Simulation summary

compound  symmetry  method  bulk modulus B_0 [GPa]
Al3CuRh  P-3m1  SevenNet-l3i5 (machine-learned potential)  128